Simulation summary

Within HSE06, Zn4S3Te in Pmm2 is found to have a calculated electronic band gap of 2.4 eV.